Computed values

AgCu₉ (space group Pmmm); r2SCAN; Cu 3d orbital occupancy per atom: 9.8; occupied Cu 3d band center relative to the Fermi level: -2.96 eV; Ag 4d orbital occupancy per atom: 9.8; occupied Ag 4d band center relative to the Fermi level: -5.30 eV
Au₃Ga₄MgSr₂ (space group P4̄m2); r2SCAN; ρλ product along the least favorable axis: 21.6 ×10⁻¹⁶ Ω m²
NbRh₂Zn (space group I4/mmm); r2SCAN; compression modulus: 226 GPa
Hf₂N₆Sc₃Ti (space group C2/m); r2SCAN; N 2p orbital occupancy per atom: 4.2; occupied N 2p band center relative to the Fermi level: -4.86 eV
BaIn₆Ir₄ (space group I4̄2m); r2SCAN; mean net atomic charge of Ba from Bader analysis: 1.21 e; mean net atomic charge of Ir from Bader analysis: -1.08 e; mean net atomic charge of In from Bader analysis: 0.52 e
VFeZn (space group P3m1); r2SCAN; electric field gradient (EFG) V_zz at zinc nuclei: 3.64 ×10²¹ V/m²; (V_xx − V_yy)/V_zz at the Zn site: 0.00; absolute value of the nuclear quadrupole coupling constant of zinc: 10.7 MHz; highest ν_NQR(Zn): 3.22 MHz
Ag2Au8Zn3 (space group Cmmm); r2SCAN; d_NN(Au–Zn): 2.56 Å; d_NN(Ag–Au): 2.79 Å
KO₆OsTe (space group P312); r2SCAN shifted to the HSE06 gap; ordinary index n_o at 589 nm (E ⊥ c): 2.53; n_c(589 nm): 1.86
AsCs₄F (space group C2/c); r2SCAN+rVV10; E_above_hull: 72 meV per atom; cohesion energy: 2.39 eV atom⁻¹; theoretical density: 3.94 g/cm³
HfZr3Ru4 (space group Pmmm); r2SCAN; bare conduction-electron plasma energy E_p: 4.61 eV; smallest principal Drude plasma energy ħω_p: 4.52 eV; lowest plasmon energy: 12.42 eV; fraction of incident sunlight absorbed by an opaque specimen: 46 %; VLT (10 nm film): 22 %; hyperbolic bandwidth: 0.00 eV
InMg₂Sr (space group P4/nmm); r2SCAN; ε_1 at 633 nm: -10; Im(ε) at 633 nm: 21
Cu₆IrZn₁₀ (space group P3̄1m); r2SCAN; Ir 5d orbital occupancy per atom: 8.6; occupied Ir 5d band center relative to the Fermi level: -2.16 eV; Cu 3d orbital occupancy per atom: 9.8; occupied Cu 3d band center relative to the Fermi level: -3.37 eV; Zn 3d orbital occupancy per atom: 10; occupied Zn 3d band center relative to the Fermi level: -7.65 eV
SrCu3As2 (space group C2/m); r2SCAN; L* value: 72; CIELAB a* (+ red, − green): -2; CIELAB b* (+ yellow, − blue): 2; C* value in CIELAB color space: 3
Br₃RbSr (space group R3̄); HSE06; calculated E_g: 5.76 eV
FrTe₈Y₅ (space group C2/m); r2SCAN+rVV10; mean net atomic charge of Fr from Bader analysis: 0.82 e; mean net atomic charge of Y from Bader analysis: 1.85 e; mean net atomic charge of Te from Bader analysis: -1.26 e
Co₂TaY (space group P4/mmm); r2SCAN; 400–700 nm absorption cross section per volume of a sphere in water in the small-particle limit: 11 μm²/μm³; 700–1350 nm absorption cross section per volume of a sphere in water in the small-particle limit: 5.0 μm²/μm³
CrNi6Zn (space group P4/mmm); r2SCAN; PDOS(E_F) of chromium 3d orbitals per eV per atom of Cr: 0.98; PDOS(E_F) of nickel 3d orbitals per eV per atom of Ni: 0.97; PDOS(E_F) of zinc 3d orbitals per eV per atom of Zn: 0.008
F₃K₂MoNaO₃ (space group P4₂nm); r2SCAN + spin-orbit coupling; hole-band spin splitting: 1 meV; spin splitting Δ_CB: 5 meV
Rh₅Sc₂Si₂Sn (space group P4/mbm); r2SCAN; PDOS(E_F) of scandium 3d orbitals per eV per atom of Sc: 0.47; PDOS(E_F) of rhodium 4d orbitals per eV per atom of Rh: 0.32; PDOS(E_F) of tin 5s orbitals per eV per atom of Sn: 0.048; PDOS(E_F) of tin 5p orbitals per eV per atom of Sn: 0.18; PDOS(E_F) of silicon 3p orbitals per eV per atom of Si: 0.14
F₆Rb₃V (space group C2/m); r2SCAN+U; elastic tensor component C11: 58.6 GPa; elastic tensor component C12: 18.7 GPa; elastic tensor component C13: 30.2 GPa; elastic tensor component C22: 52.8 GPa; elastic tensor component C23: 35.8 GPa; elastic tensor component C33: 56.9 GPa
CdFe(SO4)2 (space group C2/m); r2SCAN+U; average spin moment m_s per Fe site including the moments it induces: 4 μB
Ba8As3PBr4 (space group R-3m); r2SCAN+rVV10; ab-plane effective electron mass: 0.47 mₑ; electron effective mass m_e* along the c direction: 0.46 mₑ
RaEu2PdO5 (space group P4/mbm); r2SCAN; effective mass of electrons: 12.00 mₑ
Al₂Cl₈Zn (space group C2/m); r2SCAN+rVV10; effective electron mass at 16° to the a direction: 0.69 mₑ; electron effective mass along the b axis: 1.1 mₑ; electron mass 16° off the ab-plane normal: 1.2 mₑ